Simulation summary

## orthorhombic Li4Ba3As4 (Immm, #71)
r²SCAN results
mass per unit volume: 4.58 g/cm^3
energy above the convex hull of competing phases: -3 meV atom⁻¹
energy of cohesion: 3.29 eV atom⁻¹

## hexagonal ScPdGe (P-62m, #189)
r2SCAN+rVV10 results
mass per unit volume: 7.33 g/cm^3
energy above the convex hull of competing phases: -61 meV atom⁻¹
energy of cohesion: 5.23 eV atom⁻¹
density of states at the Fermi level: 0.58 per eV per atom

## Ta2Mn (I4/mmm)
OFR2 results
mass per unit volume: 15.12 g/cm^3
density of states at the Fermi level: 0.37 per eV per atom

## hexagonal Ta5N6 (P6_3/mcm, #193)
r²SCAN results
mass per unit volume: 13.53 g/cm^3
energy above the convex hull of competing phases: 17 meV atom⁻¹
energy of cohesion: 7.50 eV atom⁻¹
density of states at the Fermi level: 0.35 per eV per atom

## tetragonal Zr3Te2 (I4/mmm, #139)
vdW-DF3-opt2 results
mass per unit volume: 7.04 g/cm^3
energy above the convex hull of competing phases: 56 meV atom⁻¹
density of states at the Fermi level: 0.57 per eV per atom

## Rh3HgPbS2 (R-3m)
r²SCAN results
mass per unit volume: 9.90 g/cm^3
energy above the convex hull of competing phases: 29 meV atom⁻¹
energy of cohesion: 4.03 eV atom⁻¹
density of states at the Fermi level: 0.53 per eV per atom

## monoclinic Ta2NiSe7 (C2/m, #12)
r2SCAN+rVV10 results
mass per unit volume: 7.48 g/cm^3
energy above the convex hull of competing phases: 10 meV atom⁻¹
energy of cohesion: 4.75 eV atom⁻¹
density of states at the Fermi level: 0.12 per eV per atom

## cubic CaGdAl4 (F-43m, #216)
r²SCAN results
mass per unit volume: 4.08 g/cm^3
energy above the convex hull of competing phases: 17 meV atom⁻¹
energy of cohesion: 3.87 eV atom⁻¹
density of states at the Fermi level: 0.44 per eV per atom

## Mg3Nb2O8 (Cmce)
r2SCAN+rVV10 results
mass per unit volume: 4.17 g/cm^3
energy above the convex hull of competing phases: 57 meV atom⁻¹
energy of cohesion: 6.20 eV atom⁻¹

## tetragonal YCuAs2 (P4/nmm, #129)
optB86b-vdW results
mass per unit volume: 6.77 g/cm^3
energy above the convex hull of competing phases: -47 meV atom⁻¹
density of states at the Fermi level: 0.22 per eV per atom

## rhombohedral CuGeAsSe (R3m, #160)
HSE06 results
mass per unit volume: 5.49 g/cm^3
energy above the convex hull of competing phases: -10 meV atom⁻¹

## D022 titanium trialuminide
r²SCAN results
mass per unit volume: 3.42 g/cm^3
energy above the convex hull of competing phases: 10 meV atom⁻¹
energy of cohesion: 4.30 eV atom⁻¹
density of states at the Fermi level: 0.40 per eV per atom
observed: density = 3.4 g/cm³

## tetragonal La2CuBi4 (P-4m2, #115)
r²SCAN results
mass per unit volume: 9.29 g/cm^3
energy above the convex hull of competing phases: 14 meV atom⁻¹
energy of cohesion: 3.72 eV atom⁻¹
density of states at the Fermi level: 0.43 per eV per atom

## orthorhombic La3InTe6 (Cmc2_1, #36)
r²SCAN results
mass per unit volume: 5.76 g/cm^3
energy above the convex hull of competing phases: 22 meV atom⁻¹
energy of cohesion: 4.29 eV atom⁻¹

## orthorhombic Y3HgTe2 (Immm, #71)
r2SCAN+rVV10 results
mass per unit volume: 6.98 g/cm^3
energy above the convex hull of competing phases: 9 meV atom⁻¹
energy of cohesion: 4.39 eV atom⁻¹
density of states at the Fermi level: 0.38 per eV per atom

## rhombohedral antimony telluride (R-3m, #166)
r2SCAN+D4 results
mass per unit volume: 6.28 g/cm^3
energy above the convex hull of competing phases: -36 meV atom⁻¹
observed: density = 6.52 g/cm³ (rhombohedral, 298 K)

## monoclinic Cs6RbS (C2/c, #15)
r²SCAN results
mass per unit volume: 1.97 g/cm^3
energy above the convex hull of competing phases: 28 meV atom⁻¹
energy of cohesion: 1.42 eV atom⁻¹
density of states at the Fermi level: 0.75 per eV per atom

## tetragonal AuZn2 (I4/mmm, #139)
r²SCAN results
mass per unit volume: 11.88 g/cm^3
energy above the convex hull of competing phases: 22 meV atom⁻¹
energy of cohesion: 2.30 eV atom⁻¹
density of states at the Fermi level: 0.24 per eV per atom

## niobium indium carbide MAX phase
r²SCAN results
mass per unit volume: 8.20 g/cm^3
energy above the convex hull of competing phases: -49 meV atom⁻¹
energy of cohesion: 6.23 eV atom⁻¹
density of states at the Fermi level: 0.42 per eV per atom
observed: density = 8.3 g/cm³

## BaSm2O4 (Pnma)
r²SCAN results
mass per unit volume: 7.17 g/cm^3
energy above the convex hull of competing phases: -27 meV atom⁻¹

## triclinic Ca10InNb5O24 (P-1, #2)
HSE06 results
mass per unit volume: 4.47 g/cm^3
energy above the convex hull of competing phases: 3 meV atom⁻¹

## rhombohedral Sb2Te2S (R-3m, #166)
r2SCAN+D4 results
mass per unit volume: 5.84 g/cm^3
energy above the convex hull of competing phases: 3 meV atom⁻¹

## cubic ordered Hg0.25Zn0.75Se (P-43m, #215)
r2SCAN+rVV10 results
mass per unit volume: 6.18 g/cm^3
energy above the convex hull of competing phases: 20 meV atom⁻¹
energy of cohesion: 2.74 eV atom⁻¹

## monoclinic KBaBAs2O8 (Cc, #9)
r²SCAN results
mass per unit volume: 3.82 g/cm^3
energy above the convex hull of competing phases: -14 meV atom⁻¹
energy of cohesion: 5.02 eV atom⁻¹

## rhombohedral ScHf4N5 (R-3m, #166)
r²SCAN results
mass per unit volume: 11.93 g/cm^3
energy above the convex hull of competing phases: 22 meV atom⁻¹
energy of cohesion: 7.32 eV atom⁻¹
density of states at the Fermi level: 0.28 per eV per atom

## tetragonal LiCeF5 (I4_1/a, #88)
r2SCAN+rVV10 results
mass per unit volume: 4.62 g/cm^3
energy above the convex hull of competing phases: -14 meV atom⁻¹
energy of cohesion: 5.28 eV atom⁻¹

## rhombohedral Sr2Pt6Zn3 (R-3c, #167)
r²SCAN results
mass per unit volume: 12.51 g/cm^3
energy above the convex hull of competing phases: 169 meV atom⁻¹
energy of cohesion: 4.48 eV atom⁻¹
density of states at the Fermi level: 0.38 per eV per atom

## hexagonal Ra3Sr3Sb2N2 (P6_3/mmc, #194)
r2SCAN+rVV10 results
mass per unit volume: 6.41 g/cm^3
energy above the convex hull of competing phases: 37 meV atom⁻¹
energy of cohesion: 3.62 eV atom⁻¹

## tetragonal LuRu2Si2 (I4/mmm, #139)
r²SCAN results
mass per unit volume: 8.92 g/cm^3
energy above the convex hull of competing phases: -116 meV atom⁻¹
energy of cohesion: 6.17 eV atom⁻¹
density of states at the Fermi level: 0.44 per eV per atom

## hexagonal HfTi2 (P6/mmm, #191)
r²SCAN results
mass per unit volume: 7.93 g/cm^3
energy above the convex hull of competing phases: -17 meV atom⁻¹
energy of cohesion: 5.26 eV atom⁻¹
density of states at the Fermi level: 0.57 per eV per atom

## orthorhombic Na2CuP (Cmcm, #63)
r2SCAN+rVV10 results
mass per unit volume: 3.05 g/cm^3
energy above the convex hull of competing phases: -39 meV atom⁻¹
energy of cohesion: 2.94 eV atom⁻¹

## tetragonal MnPd12Bi3 (P4/mmm, #123)
r²SCAN results
mass per unit volume: 12.22 g/cm^3
energy above the convex hull of competing phases: 4 meV atom⁻¹
energy of cohesion: 3.98 eV atom⁻¹
density of states at the Fermi level: 0.25 per eV per atom